DFT results

compound & system & method & remark & ¹⁴N Fermi contact hyperfine constant [MHz] & ¹⁴N dipolar HFCC A_dip (A∥ = A_iso + 2A_dip) [MHz] & ¹⁴N quadrupole coupling constant e²qQ/h [MHz] & spin density integrated over the atom's Voronoi cell [electrons] \\
\hline
AlN & zirconium dopant on an aluminum site neighboring a titanium dopant on an aluminum site, charge +1, spin 1/2, about Cs symmetry, nucleus: N with 2 Al at 1.87 Å, 1 Zr at 2.03 Å and 1 Ti at 2.07 Å, 2.07 Å from the atom with the most spin & DD-PBE0 on HSE06 geometries & - & -3.52 & 1.70 & -1.07 & 0.037 \\
GaN & hydrogen interstitial defect neighboring an arsenic dopant on a nitrogen site, charge 0, spin 1/2, about Cs symmetry, nucleus: N with 4 Ga at 1.94 to 1.95 Å, 4.82 Å from the atom with the most spin, mean of 2 alike & DD-PBE0 on HSE06 geometries & this charge is never the stable one & 3.68 & 0.20 & -0.12 & 0.005 \\
h-BN & beryllium dopant on a boron site neighboring an aluminum dopant on a boron site, at the measured lattice, charge 0, spin 1/2, about C1 symmetry, nucleus: N with 2 B at 1.42 Å and 1 Al at 1.77 Å, 2.7 Å from the atom with the most spin & DD-PBE0 on HSE06 geometries & - & 7.03 & 3.10 & -1.65 & 0.051 \\